DFT results

Calculations on CdAl2SnO6 [P-3m1, No. 164] (under biaxial strain of +2% in the (0001) plane) with HSE06 yield a calculated minimum direct band gap of 0.333 eV.

With r²SCAN, we obtain for Pb3ZrTi2O9 [P4/mmm, No. 123] (under 1.5 GPa pressure) a calculated minimum direct band gap of 1.992 eV.

With revPBE0, we obtain for InSnTe [R-3m] (remark: doubtful) a calculated minimum direct band gap of 0.679 eV.

With PBE0, we obtain for Cu2CdSiS2Se2 [C2] (+1.5% shear strain between [100] and [010]) a calculated minimum direct band gap of 2.556 eV.

Calculations on Ag3TiF7 [Cm, No. 8] with PBEsol yield a calculated minimum direct band gap of 1.392 eV.

With HSE06, we obtain for Ga5Al3P8 [Amm2, No. 38] (under uniaxial strain of -2% in the [001] direction) a calculated minimum direct band gap of 2.088 eV, a strain energy of 2.566 meV/atom and a uniaxial normal stress (compression negative) of -1.955 GPa.

Calculations on a sheet of Pb2SSe with PBEsol yield a calculated minimum direct band gap of 1.238 eV.

Calculations on Pb4GaTaO8 [Cmmm, No. 65] with mBJ yield a calculated minimum direct band gap of 2.724 eV.